Computed values

formula	space group	case	method	density of states within about 0.2 eV of the Fermi level [states/eV per atom]	mean Fermi velocity [10⁵ m/s]	energy relative to the unstrained cell [meV/atom]	uniaxial stress, positive in tension [GPa]
VZnGa$_2$	I$\bar{4}$m2, #119	+2.4% strain along [001], no Poisson relaxation	vdW-DF3-opt2	0.474	3.782	5.196	4.731